Simulation summary

VASP (PBE, rigid bands) gives Br|Ge1Si1|CN at −1% strain with 25×10¹² electrons per cm² a Stark-induced change in the band gap of 64 meV, a gate bias (VG) of 1.71 V and a capacitive equivalent oxide thickness (CET) of 1.38 nm. Quantum ESPRESSO (PBE, charged gate) predicts that F|Si3|CN at +2% strain with 20×10¹² holes per cm² has a Stark-induced change in the band gap of 9 meV, a gate bias (VG) of -3.80 V and a capacitive equivalent oxide thickness (CET) of 1.77 nm. r2SCAN gives H|Ge1Si2|H at +3% strain with 12.5×10¹² electrons per cm² a Stark-induced change in the band gap of 29 meV, a gate bias (VG) of 1.71 V and a capacitive equivalent oxide thickness (CET) of 1.75 nm. VASP (PBE, rigid bands) gives F|Si3|CH3 at +2.1% strain with 17×10¹² holes per cm² a Stark-induced change in the band gap of 15 meV. VASP (PBE, rigid bands) gives H|Ge2Si1|H at −0.7% strain with 5×10¹² electrons per cm² a Stark-induced change in the band gap of 61 meV, a gate bias (VG) of 1.53 V and a capacitive equivalent oxide thickness (CET) of 1.79 nm. VASP (PBE, rigid bands) gives H|Ge3|H at +2.8% strain with 4×10¹² electrons per cm² a Stark-induced change in the band gap of -16 meV and a gate bias (VG) of 0.638 V. Our DFT code (LDA, charged gate) gives CCH|Si1Ge2Si1|NC at −2% strain with 19×10¹² electrons per cm² a Stark-induced change in the band gap of -45 meV, a gate bias (VG) of 3.87 V and a capacitive equivalent oxide thickness (CET) of 1.88 nm. Our DFT code (LDA, charged gate) predicts that F|Ge2|Br at −1% strain with 5×10¹² electrons per cm² has a Stark-induced change in the band gap of -7 meV and a capacitive equivalent oxide thickness (CET) of 2.38 nm. VASP (PBE, rigid bands) gives the H/Ge1Si1/H slab with hole doping of 21×10¹² cm⁻² a Stark-induced change in the band gap of 31 meV, a gate bias (VG) of -1.54 V and a capacitive equivalent oxide thickness (CET) of 1.68 nm. Our DFT code (LDA, rigid bands) predicts that CH3|Si6|CN at +2% strain with 20×10¹² electrons per cm² has a Stark-induced change in the band gap of -94 meV, a gate bias (VG) of 2.80 V and a capacitive equivalent oxide thickness (CET) of 1.81 nm. Our DFT code (LDA, rigid bands) gives Br–Ge1Si1–CH3 with a sheet electron concentration of 1.2×10¹³ cm⁻² a Stark-induced change in the band gap of 51 meV and a capacitive equivalent oxide thickness (CET) of 1.49 nm. Our DFT code (LDA, charged gate) gives H|Si2|Cl at +1% strain with 16×10¹² holes per cm² a Stark-induced change in the band gap of -29 meV, a gate bias (VG) of -1.63 V and a capacitive equivalent oxide thickness (CET) of 1.70 nm. r2SCAN gives Br|Ge3Si2|Br at −2% strain with 20×10¹² electrons per cm² a Stark-induced change in the band gap of 173 meV and a capacitive equivalent oxide thickness (CET) of 1.58 nm. Quantum ESPRESSO (PBE, charged gate) gives the Cl/Ge2Si2/NC stack compressed by 2% and carrying 2.5×10¹³ holes cm⁻² a Stark-induced change in the band gap of 120 meV, a gate bias (VG) of -2.72 V and a capacitive equivalent oxide thickness (CET) of 1.48 nm. Our DFT code (LDA, charged gate) predicts that H|Si5|H at −0.5% strain with 24×10¹² holes per cm² has a Stark-induced change in the band gap of -48 meV, a gate bias (VG) of -2.16 V and a capacitive equivalent oxide thickness (CET) of 1.72 nm. Our DFT code (LDA, rigid bands) predicts that Br|Si3|H with 25×10¹² holes per cm² has a Stark-induced change in the band gap of 33 meV and a capacitive equivalent oxide thickness (CET) of 1.45 nm. VASP (PBE, rigid bands) gives H|Si2|Br at −1.5% strain with 8×10¹² holes per cm² a Stark-induced change in the band gap of -38 meV, a gate bias (VG) of -0.527 V and a capacitive equivalent oxide thickness (CET) of 1.73 nm. Quantum ESPRESSO (PBE, charged gate) predicts that H–Si2Ge1Si1–H carrying 4×10¹² extra electrons per square centimeter under 0.5% tension has a Stark-induced change in the band gap of -97 meV, a gate bias (VG) of 1.16 V and a capacitive equivalent oxide thickness (CET) of 1.81 nm. Our DFT code (LDA, rigid bands) gives Cl|Si3|H at −2.1% strain with 20×10¹² holes per cm² a Stark-induced change in the band gap of 17 meV. VASP (PBE, rigid bands) predicts that Br|Ge2|Br at −1% strain with 5×10¹² holes per cm² has a Stark-induced change in the band gap of -6 meV, a gate bias (VG) of -0.975 V and a capacitive equivalent oxide thickness (CET) of 1.53 nm. Quantum ESPRESSO (PBE, charged gate) gives H|Si2|H at −0.7% strain with 15×10¹² electrons per cm² a Stark-induced change in the band gap of -6 meV, a gate bias (VG) of 2.29 V and a capacitive equivalent oxide thickness (CET) of 1.65 nm. r2SCAN predicts that the H/Ge4/H slab with hole doping of 21×10¹² cm⁻² has a Stark-induced change in the band gap of -35 meV and a gate bias (VG) of -1.61 V. VASP (PBE, rigid bands) gives CH3|Si2Ge1|CH3 at −2% strain with 5×10¹² holes per cm² a Stark-induced change in the band gap of -102 meV, a gate bias (VG) of 0.995 V and a capacitive equivalent oxide thickness (CET) of 1.81 nm. Quantum ESPRESSO (PBE, charged gate) gives H|Si1Ge2Si1|CH3 at +1% strain with 19×10¹² electrons per cm² a Stark-induced change in the band gap of -9 meV, a gate bias (VG) of 2.48 V and a capacitive equivalent oxide thickness (CET) of 1.65 nm.